DFT results

CoSi2(001) on Si0.5Ge0.5(001) was studied in HSE06 (remark: an idealized interface; the same calculation in r2SCAN failed its lab check), where its Schottky barrier height for electrons equals 0.59 eV and its p-type Schottky barrier height equals 0.34 eV. amorphous Hf2Ta2O9 on GaN was studied in r2SCAN with hybrid band edges (remark: a learned potential made the glass), where its hole barrier height equals 1.339 eV. Ho2O3(100) on top of Zn3Mo2O9(001) was studied in r2SCAN+rVV10 with HSE06 band edges (remark: 4f levels left out), where its valence band offset ΔEv (positive if lower in Zn3Mo2O9) equals 0.44 eV and its conduction band offset ΔEc (positive if lower in Zn3Mo2O9) equals 1.57 eV. Within r2SCAN+rVV10, Cu3Au(111) bonded to B-ended CuAl2-structured Mo2B(001) is found to have a work of separation of 3.23 J m⁻², an effective work of adhesion min(W_sep, 2γ_metal) of 3.23 J m⁻², a contact angle (CA) of 10 deg and an equilibrium interface separation deq of 1.60 angstrom. MoSeS on BiOBr was studied in r2SCAN+rVV10 with HSE06 band edges (remark: this method failed a lab check: barrier for holes), where its valence band offset ΔEv (positive if lower in MoSeS) equals -1.629 eV. a ZrNi/Ga2AsP(001) stack was studied in r2SCAN, where its interface energy E_int equals -0.46 J m⁻². CuBr(110)/GaP(110) was studied in r2SCAN+rVV10, where its work of separation equals 1.15 J m⁻², its minimum distance across the interface equals 2.16 angstrom and its interface dipole Δ equals -0.14 eV. NiB(111)/Sb2S3(101) was studied in r2SCAN+rVV10, where its minimum interfacial distance equals 1.84 angstrom and its interface dipole Δ equals 0.26 eV. Within r2SCAN+rVV10, PtGe(001)/Sr2ZnN2(001) (remark: this method failed a lab check: work of separation) is found to have a work of separation of 1.64 J m⁻². Within r2SCAN+rVV10, a bilayer with phosphorene on top of CdI2 is found to have an interfacial binding energy (Eb) of 13.18 meV/Å², an interface spacing of 3.653 angstrom and an interface dipole Δ of 0.088 eV. crystalline VWN2 on amorphous Al2O3 was studied in r2SCAN (remark: a learned potential made the glass), where its Φm of the separated electrode equals 3.566 eV and its rigid work of separation equals 1.759 J m⁻². Within r2SCAN with hybrid band edges, 4H-SiC covered by a-La0.7Zn0.3O1.35 (remark: a learned potential made the glass) is found to have a hole barrier height of 1.798 eV.